First-principles data

We ran transition-state theory with Eckart tunneling on ωB97M-V//ωB97X-D3(BJ) on the gas-phase reaction SnH₃Cl + H₂ → SnH₄ + HCl (remark: this method missed its lab check on rates) and found that its log10 of the ratio of reaction rate to collision rate at 100 °C in the high-pressure limit is -29.5, its log10 of the ratio of reaction rate to collision rate at 200 °C in the high-pressure limit is -23.9, its log10 of the ratio of reaction rate to collision rate at 300 °C in the high-pressure limit is -20.2 and its log10 of the ratio of reaction rate to collision rate at 400 °C in the high-pressure limit is -17.6. When gas-phase ligand exchange between SiF₄ and SiCl₄ to form SiClF₃ and SiCl₃F is calculated with transition-state theory with Eckart tunneling on ωB97M-V//ωB97X-D3(BJ) (remark: not checked against measurements), the log10 of the ratio of reaction rate to collision rate at 100 °C in the high-pressure limit is -28.4, the log10 of the ratio of reaction rate to collision rate at 200 °C in the high-pressure limit is -23.4, the log10 of the ratio of reaction rate to collision rate at 300 °C in the high-pressure limit is -20.1 and the log10 of the ratio of reaction rate to collision rate at 400 °C in the high-pressure limit is -17.8. When the insertion reaction SiH₂Cl₂ + SiHCl → SiH₂ClSiHCl₂ in the gas phase is calculated with transition-state theory with Eckart tunneling on ωB97M-V//ωB97X-D3(BJ) (remark: this method missed its lab check on rates; overstated, as the saddle lies below the reactants; may be far slower at low pressure), the log10 of the ratio of reaction rate to collision rate at 100 °C in the high-pressure limit is -5.8, the log10 of the ratio of reaction rate to collision rate at 200 °C in the high-pressure limit is -5.6, the log10 of the ratio of reaction rate to collision rate at 300 °C in the high-pressure limit is -5.5 and the log10 of the ratio of reaction rate to collision rate at 400 °C in the high-pressure limit is -5.4. We ran transition-state theory with Eckart tunneling on ωB97M-V//ωB97X-D3(BJ) (ωB97X-V for some structures) on gas-phase ligand exchange between RuCl₄ and Si₂H₆ to form RuHCl₃ and SiH₃SiH₂Cl (remark: not checked against measurements; a ground state's spin is unsure; a lower saddle may exist) and found that its log10 of the ratio of reaction rate to collision rate at 100 °C in the high-pressure limit is -12.4, its log10 of the ratio of reaction rate to collision rate at 200 °C in the high-pressure limit is -10.8, its log10 of the ratio of reaction rate to collision rate at 300 °C in the high-pressure limit is -9.7 and its log10 of the ratio of reaction rate to collision rate at 400 °C in the high-pressure limit is -8.9. When gas-phase ligand exchange between NbH₂F₃ and AlH₃ to form NbH₃F₂ and AlH₂F is calculated with transition-state theory with Eckart tunneling on ωB97M-V//ωB97X-D3(BJ) (remark: not checked against measurements; in ωB97M-V at 300 °C it's limited by collisions, so only an upper bound; overstated, as the saddle lies below the reactants), the log10 of the ratio of reaction rate to collision rate at 100 °C in the high-pressure limit is 0.0, the log10 of the ratio of reaction rate to collision rate at 200 °C in the high-pressure limit is 0.0, the log10 of the ratio of reaction rate to collision rate at 300 °C in the high-pressure limit is 0.0 and the log10 of the ratio of reaction rate to collision rate at 400 °C in the high-pressure limit is 0.0. When the gas-phase reaction In(CH₃)₂Cl + HCl → In(CH₃)Cl₂ + CH₄ is calculated with transition-state theory with Eckart tunneling on ωB97M-V//ωB97X-D3(BJ) (remark: this method missed its lab check on rates), the log10 of the ratio of reaction rate to collision rate at 100 °C in the high-pressure limit is -9.0, the log10 of the ratio of reaction rate to collision rate at 200 °C in the high-pressure limit is -7.9, the log10 of the ratio of reaction rate to collision rate at 300 °C in the high-pressure limit is -7.2 and the log10 of the ratio of reaction rate to collision rate at 400 °C in the high-pressure limit is -6.7. We ran transition-state theory with Eckart tunneling on ωB97M-V//ωB97X-D3(BJ) on the gas-phase ligand exchange SiH₂Cl₂ + Si(CH₃)₃(N(CH₃)₂) → SiHCl₂N(CH₃)₂ + SiH(CH₃)₃ (remark: not checked against measurements; part of the path wasn't followed, so the barrier may be higher) and found that its log10 of the ratio of reaction rate to collision rate at 100 °C in the high-pressure limit is -20.5, its log10 of the ratio of reaction rate to collision rate at 200 °C in the high-pressure limit is -17.7, its log10 of the ratio of reaction rate to collision rate at 300 °C in the high-pressure limit is -15.8 and its log10 of the ratio of reaction rate to collision rate at 400 °C in the high-pressure limit is -14.5. When the gas-phase reaction Ir(C₂H₄)(acac) + CH₄ → IrH(C₂H₄)(acac)(CH₃) (acac: acetylacetonate) is calculated with transition-state theory with Eckart tunneling on ωB97M-V//ωB97X-D3(BJ) (remark: this method missed its lab check on rates; in ωB97M-V at 300 °C it's limited by collisions, so only an upper bound; overstated, as the saddle lies below the reactants; may be far slower at low pressure), the log10 of the ratio of reaction rate to collision rate at 100 °C in the high-pressure limit is 0.0, the log10 of the ratio of reaction rate to collision rate at 200 °C in the high-pressure limit is 0.0, the log10 of the ratio of reaction rate to collision rate at 300 °C in the high-pressure limit is 0.0 and the log10 of the ratio of reaction rate to collision rate at 400 °C in the high-pressure limit is 0.0.